Formula & Symmetry & System & Functional & Remark & Result \\
\hline
hexagonal zirconium diboride & #191 & AlB$_2$-type crystal, [10$\bar{1}$0] tensile test, cell otherwise free to relax & DFT (r2SCAN) & this method missed its lab check & ideal tensile strength σ$_{ideal}$ at the first Cauchy stress maximum 30.8 GPa; ratio of theoretical strength to Young's modulus (σ$_{th}$/E) 0.057 \\
CaO & Fm-3m & in tension along [111], other stresses relaxed & DFT (r2SCAN) & this method missed its lab check; in r2SCAN an instability sets in before the peak & ideal tensile strength σ$_{ideal}$ at the first Cauchy stress maximum 55.7 GPa; ratio of theoretical strength to Young's modulus (σ$_{th}$/E) 0.287 \\
Σ11 (113)[1-10] symmetric tilt grain boundary in fluorite NiSi2 & - & 0 K tensile test along the GB normal without lateral cell relaxation, 450 eV cutoff, 42-site bicrystal with a minimum width of 3.8 Å and a boundary every 12 Å & DFT (r2SCAN) & not checked against measurements; usually a few % past an instability & maximum normal stress in a first-principles tensile test 19.5 GPa \\
orthorhombic dimolybdenum carbide & #60 & ζ-Fe$_2$N structure type, a < c < b setting, uniaxial tensile stress along [010] with all other stress components relaxed to zero & RPBE & the same calculation in r2SCAN missed its lab check; the functionals may not fail in the same way; in r2SCAN an instability sets in before the peak & ideal tensile strength σ$_{ideal}$ at the first Cauchy stress maximum 32.6 GPa \\